r2SCAN + Boltzmann transport with a constant mean free path run on LaRh (Cmcm), relaxed using the r2SCAN functional, a the shortest axis and b the longest (remark: this method missed its lab check; the bands' parts of the mean Hall coefficient nearly cancel, so unequal scattering could change even its sign) finished: n_H(295 K) from the magnitude of the mean Hall coefficient = 1.25 ×10²² cm⁻³, Hall mobility at 295 K divided by the mean free path in nm = 1.75 cm2/V·s
transition-state theory on r2SCAN+rVV10 (no better than guessing on published processes) run on clean copper (111) versus OH-terminated amorphous SiO2 (4.1 OH/nm²), initial uptake of bis(cyclopentadienyl)cobalt with no inhibitor, P_prec = 10 Pa (remark: this method missed its lab check on sticking probabilities; first steps on ideal surfaces, not a film's selectivity; one patch of a glass that a learned potential made; the slab has a lower form; this approach missed its lab check on selectivity; uptake on Cu(111) may be too high) finished: orders of magnitude by which uptake on Cu(111) is faster than on SiO2 at 150 °C = 2.5, orders of magnitude by which uptake on Cu(111) is faster than on SiO2 at 250 °C = 1.6, orders of magnitude by which uptake on Cu(111) is faster than on SiO2 at 350 °C = 1.2
r2SCAN+rVV10 run on free-standing (001) slab of polar orthorhombic (Pca21) ZrO2 with 6 cation layers, polar axis c, with 1 × (O added as a peroxide) on each face per 27 Å² cell, faces named by its polarization as cut (remark: not checked against measurements; the film left that phase as it relaxed, and what it became depends on the search) finished: surface excess energy per unit area relative to the parent crystal and gaseous O2 at 0 K, averaged over both sides = 1.773 J/m2, E_form from bulk monoclinic P21/c and free molecular O2 at 0 K = 527.0 meV per cation, vacuum level difference between the polar faces (positive minus negative) = -0.12 eV
rev-vdW-DF2 run on an antiparallel bilayer of HfSe2 in AbC AcB stacking, at +2% biaxial strain, sites lettered from the bottom, anions in capitals (remark: not checked against measurements; sensitive to the choice of valence shells) finished: van der Waals gap (distance between facing atomic planes) = 3.119 Å
RPBE run on Ru at the Σ13 (510)[001] STGB in fcc Cu, 0.98 nm² per solute atom (remark: the same calculation in r2SCAN missed its lab check) finished: E_seg,min (from a bulk Cu substitutional site, negative if bound) = -0.01 eV
rev-vdW-DF2//r2SCAN+rVV10 run on (01-12) surface of InF3, reaction In(PMe3)* + 3 F* → In vacancy + InF3(PMe3)(g) at a top In atom (originally bonded to 6 F), surface area of 1.17 nm² per cell (remark: not checked against measurements) finished: E_des(etch product) = 4.28 eV
DFT (PBEsol) run on Al2Ca (Fd-3m), randomly distributed Ca vacancies, 5.9 defects per 100 lattice sites, i.e. 18% of the Ca sublattice finished: typical nearest-neighbour Ca–Ca separation = 3.46 Å, typical nearest-neighbor distance from Ca to Al = 3.20 Å, typical nearest-neighbour Al–Al separation = 2.77 Å
r2SCAN+rVV10 run on a-HfO2 with a surface OH coverage of 6.7 per nm², reaction C4H10O3P* + H2O → BuPO3H2 + OH* at a full inhibitor layer of butylphosphonic acid (bound by BuPO3H2 + OH* → PC4H10O3* + H2O; 3.3 per nm²), A = 1.19 nm² per cell (remark: this method missed its lab check on layers' densities and losses; one patch of a glass that a learned potential made) finished: reaction energy from the separated reactants to the adsorbed products = -0.13 eV, reaction energy from the separated reactants to the separated products = 2.16 eV, E_des of the gaseous product = 2.29 eV
HSE06 on r2SCAN geometries run on amorphous InGaZnO4 (cooled at 3 K/ps), O atom (bonded to 2 In and 1 Ga; 3.83 Å from the defect) at interstitial H (charge -1; as a hydroxyl; nearest metals Ga at 2.4 Å, In at 2.7 Å, Ga at 2.7 Å, In at 2.9 Å and Ga at 3.2 Å) (remark: such values missed their lab check; a learned potential made the glass; it may ionize in a larger cell; metals trap two of the electrons, and in HSE06 such forms are almost never as stable as charge +1) finished: ¹⁷O quadrupole coupling constant (C_Q) = 5.06 MHz
PBE0-D3(BJ) on r2SCAN+rVV10 geometries run on hydrogenated amorphous silicon, with 10% H (modelled as H12Si108), reaction Si-Si + H2 → Si-H + H-Si of one molecule with one Si-Si bond, mean over 3 typical bonds (remark: the same calculation in r2SCAN+rVV10 missed its lab check on reaction energies; a learned potential made the glass; some cells of the glass have a lower form) finished: energy of the product minus that of the free molecule plus the empty glass = 0.76 eV
DFT (r2SCAN) run on amorphous mixed oxide of indium, gallium and zinc in the atomic proportions 2:3:1, O atom (bonded to 2 Ga and 2 Zn at 1.87 to 2.28 Å), pristine, quenched model 1 (remark: such values missed their lab check; a learned potential made the glass) finished: ¹⁷O quadrupole coupling constant (C_Q) = 3.67 MHz, asymmetry parameter η of the electric field gradient tensor = 0.72
hybrid DFT (HSE06) run on diamond cubic Si (Fd-3m), substitutional As atom neighboring the vacancy, minimum-energy configuration at every charge state finished: algebraically smallest eigenvalue of P_ij, the elastic dipole tensor, in the 0 charge state (positive if the crystal expands) = -22.9 eV, second-largest principal component of the elastic dipole tensor for charge state 0 (positive if the defect expands the lattice) = -5.4 eV, elastic dipole tensor, max. principal value (q = 0, > 0 for expansion) = 0.3 eV
rev-vdW-DF2//r2SCAN+rVV10 run on SiMe3(NHSiMe3) adsorbed on bare MgO(100), coverage 0.71 per nm², intact (remark: not checked against measurements) finished: adsorption energy E_ads (negative = exothermic) = -0.55 eV
DFT (r2SCAN) run on Si3N4 (P63/m), β-Si3N4-type structure, in uniaxial strain normal to (0001), lateral lattice held finished: tension-positive in-plane direct stress along [2-1-10] at the highest stress reached = 16.4 GPa, in-plane normal stress component orthogonal to [2-1-10] at the stress maximum (positive if tensile) = 16.4 GPa, shortest interatomic distance d(Si–N) at the highest stress for pairs that were neighbours before straining = 1.73 Å, length of the longest original Si–N bond at the stress maximum = 2.04 Å
DFT (r2SCAN) run on an O vacancy near the interface of amorphous HfO2 on amorphous In3GaZn2O8, 5.5 Å into the amorphous In3GaZn2O8 from interface 2, at a site bonded to 1 Ga + 1 In + 1 Zn (remark: one site in one model; one charge is only metastable; the glass itself may hold the carrier; the same calculation in HSE06 missed its lab check) finished: E_t − E_v (+1/0), a-In3GaZn2O8 = 1.41 eV
DFT (r2SCAN) run on non-crystalline In-Zn oxide of metal composition In:Zn = 1:3, O atom (bonded to 4 Zn; 3.78 Å from the defect) at interstitial H (charge -1; as a hydroxyl; nearest metals Zn at 2.2 Å, In at 2.4 Å, Zn at 2.5 Å, In at 2.6 Å and Zn at 2.6 Å) (remark: not checked against measurements; a learned potential made the glass; it may ionize in a larger cell; metals trap two of the electrons, and in HSE06 such forms are almost never as stable as charge +1; includes a lasting rearrangement of the glass; without the cell's charged background, about 0.2 eV higher per unit of positive charge; with the core hole its sign may differ) finished: O 1s XPS binding energy shift (initial-state approximation) referenced to the mean of all O sites in the defect-free film = 0.13 eV, ΔE_B(O 1s, initial state) with respect to the same site in the defect-free cell = 0.03 eV
hybrid DFT (HSE06) run on YAG (Y3Al5O12) (Ia-3d), interstitial P atom, chemical potentials referenced to the elemental phases (remark: a lower state may be missing; not checked against measurements) finished: defect formation energy at mid-gap = 4.11 eV, stable charge state q at midgap E_F = 3 e, E_f(q = +3, E_F = E_VBM) = -5.33 eV, E_f(q = +1, E_F = E_VBM) = 2.69 eV, E_f(q = -1, E_F = E_VBM) = 11.45 eV
transition-state theory on r2SCAN+rVV10 run on a-TiO2 with a surface OH coverage of 4.1 per nm², MoCl5 adsorbed on a full inhibitor layer of acetic acid (bound by AcOH + OH* → C2H3O2* + H2O; 4.1 per nm²), A = 1.46 nm² per cell (remark: not checked against measurements; one patch of a glass that a learned potential made; with estimated vibrations) finished: Arrhenius activation energy of molecular desorption at 400 °C = 1.01 eV, lg(A/s⁻¹) for desorption of the undissociated molecule, T = 400 °C = 18.3, log10(k_des/s⁻¹) for molecular desorption at 250 °C = 8.6, log10(k_des/s⁻¹) for molecular desorption at 400 °C = 10.8, log10(k_des/s⁻¹) for molecular desorption at 550 °C = 12.2
RPBE run on the La adatom on Si-terminated ThSi2-type LaSi2(112), ideal cut, lowest-energy termination (remark: not checked against measurements; uses lower magnetic states in which it wasn't relaxed; this ideal face wouldn't be stable in equilibrium) finished: effective formation energy for the stoichiometric composition of the bulk at 300 °C, relative to that bulk = 2.82 eV
r2SCAN ΔSCF on HSE06 geometries run on SiO2 on 4H-SiC(11-20), O atom (bonded to 2 Si at 1.65 Å with an angle of 123°; 0.6 Å into the amorphous SiO2 from the interface) in a stack (remark: atoms' shifts narrowly missed their lab check; one small model of the interface) finished: O 1s core-level shift with respect to the mean binding energy in the a-SiO2 interior = -0.78 eV
rev-vdW-DF2 run on reaction AlH3(N(CH3)3)* → AlH3* + N(CH3)3* on Al/Sc-terminated Al3Sc(111) precovered with 10.3 Sc per nm², in-plane cell area 1.16 nm² (remark: this method missed its lab check on clean surfaces' barriers; the clean surface's value is doubtful; further bonds break past the saddle) finished: coverage-induced shift of the transition-state energy from its clean-surface value, both relative to the gas phase = -1.32 eV
hybrid DFT (HSE06) run on ZB InP, interstitial W atom, chemical potentials referenced to the elemental phases (remark: a lower state may be missing; a hybrid suits this metal reservoir poorly; not checked against measurements) finished: defect formation energy at mid-gap = 4.90 eV, stable charge state q at midgap E_F = 2 e, E_f(q = +4, E_F = E_VBM) = 2.89 eV, E_f(q = +3, E_F = E_VBM) = 3.08 eV, E_f(q = +2, E_F = E_VBM) = 3.48 eV, E_f(q = +1, E_F = E_VBM) = 4.37 eV
DFT (r2SCAN) run on IrO2 (P42/mnm), migration of the Cu interstitial (remark: a structure wasn't relaxed in its final electronic state) finished: net Bader charge of the Cu atom in the transition state = 0.90 e, magnetic moment of Cu at the transition state = 0.0 Bohr magnetons, relaxation volume at the saddle point = 9.7 Å3, minimum Cu-O distance at the transition state = 1.83 Å
transition-state theory with Eckart tunneling on ωB97M-V//ωB97X-D3(BJ) run on gas-phase silylation reaction GaF3 + SiH2Cl2 → Ga(SiHCl2)F2 + HF (remark: not checked against measurements) finished: log10 k_HPL at 100 °C (k in cm³/molecule/s) = -32.9, log10 k_HPL at 200 °C (k in cm³/molecule/s) = -29.0, log10 k_HPL at 300 °C (k in cm³/molecule/s) = -26.4, log10 k_HPL at 400 °C (k in cm³/molecule/s) = -24.5